First-principles data

Within B3LYP-D4/C-PCM, the first saddle point along the reaction coordinate for Si–N cleavage by OH⁻ in water (SiCN modeled as a Si(CH3)(OH)2-NHSiH3 cluster) (3 further explicit waters, etchant at 1 mol/L, associative path; at this point: Si-O forms) is found to have a Si-N distance (bond to the leaving group) of 1.744 Å, a magnitude of the imaginary frequency of 149 cm-1, a Si-O distance (forming bond) of 2.447 Å and an angle between the forming bond and the bond to the leaving group of 80 degrees. Within scalar-relativistic MP2, an isolated pair of neutral P and Rh atoms (lowest electronic state found, head-on collision, by centre-of-mass energy) (remark: not checked against measurements) is found to have a distance of closest approach (at 10 eV) of 1.384 Å, a distance of closest approach (at 30 eV) of 1.220 Å, a distance of closest approach (at 100 eV) of 0.994 Å, a distance of closest approach (at 300 eV) of 0.777 Å, a distance of closest approach (at 1000 eV) of 0.538 Å and a distance of closest approach (at 3000 eV) of 0.367 Å. A Ga atom (bonded to 5 O; 3.37 Å from the defect) at interstitial H (charge -1; as a hydroxyl; nearest metals Ga at 2.4 Å, Ga at 2.4 Å, Zn at 2.9 Å, Ga at 2.9 Å and Ga at 3.3 Å) in a-Ga-Zn-O (cation ratio Ga:Zn = 5:1) was studied in HSE06 on r²SCAN geometries (remark: such values missed their lab check; a learned potential made the glass; metals trap two of the electrons, and in HSE06 such forms are almost never as stable as charge +1; the sign means little, as η is near 1), where its quadrupole coupling C_Q of ⁷¹Ga equals 22.3 MHz. Within r²SCAN + Boltzmann transport, CsCl-type RhAl(110) + 1 adsorbed Si atom per cell (100 Å² surface supercell) (remark: this method missed its lab check on pure metals; a wider cell would probably scatter more) is found to have a diffuseness 1 - p of electron scattering (share of drift momentum lost, 0 if specular) of 0.227, an added resistivity times thickness per surface of a thick film (averaged over current directions) of 6.41 μΩ cm nm, an added resistivity times thickness per surface of a thick film (current along [001]) of 6.23 μΩ cm nm, an added resistivity times thickness per surface of a thick film (current along [1-10]) of 6.67 μΩ cm nm, a diffuse-scattering cross-section per defect of 12.5 Å² and a rise in resistivity times thickness over the clean surface's, scaled to one defect per nm² of 3.53 μΩ cm nm. ZrCl4 adsorbed on non-crystalline SiO2 after drying, with strained, exposed Si atoms and 1.4 free OH per square nanometre (adsorbed as the whole molecule, 0.69 per square nanometre) was studied in r²SCAN+rVV10 (remark: one small patch, and a learned potential made the glass; the surface is metastable, as it has a lower form; at best metastable, as a reacted form is lower in r2SCAN+rVV10), where its shortest bond from adsorbate Zr to surface O equals 2.35 Å and its largest change in Zr-Cl bond length on adsorption equals 0.066 Å. gaseous CF3CH2CHF2 (name: 1,1,1,3,3-pentafluoropropane) was studied in ωB97M-V//ωB97X-D3(BJ) (remark: the ion is at best metastable), where its adiabatic ionization energy equals 11.97 eV. Within CCSD(T)//ωB97X-D3(BJ), the gas-phase dissociation B(allyl)Me2 → B(allyl)Me + CH3 (remark: not checked against measurements) is found to have a bond dissociation energy at 0 K of 3.71 eV. Within PBEsol ΔSCF on r²SCAN+rVV10 geometries, an In atom (in C2H6In; bonded to 2 C, and to 4 Mo of the surface) of the adsorbed product of the step InMe3 → InMe2* + Me* on pristine molybdenum (110) substrate (surface coverage 0.89 nm⁻²) (remark: its lab check passed, but had no case like this; its calibration, in a metal, may not carry over; the product may have lower forms) is found to have a core-level In 3d5/2 binding energy (from the Fermi level, calibrated to one measured line) of 443.77 eV.